crystal	system	theory	remark	result
SiCl* on Mo(110)	supercell area of 1.12 nm²	rev-vdW-DF2	at best metastable in rev-vdW-DF2	work function (0.9 per nm²) 5.14 eV; mean Bader charge per adsorbate (0.9 per nm²) -0.37 e; work function (12.5 per nm²) 5.07 eV; mean Bader charge per adsorbate (12.5 per nm²) -0.12 e
bare Ru(0001)	inhibitor layer of phenylphosphonic acid (bound by PhPO3H2 → PC6H6O3* + ½ H2), 1.57 nm² cell, 0.6 molecules per nm²	r²SCAN+rVV10	-	work function 4.39 eV
bare Cu(111) slab	full inhibitor layer of 2,2,6,6-tetramethyl-3,5-heptanedione (enol) (bound by Hthd → C11H19O2* + ½ H2), 1.48 nm² supercell, coverage of 1.3 molecules/nm²	r²SCAN+rVV10	-	work function 3.30 eV